DFT results

Q: What does MACE-MPA-0 (machine-learned potential) give for Mo2 Nb1 Si2 V3 (space group Pmm2) (+1% uniaxial strain along [010])?
A: The volume per atom is 14.5 Å³ per atom.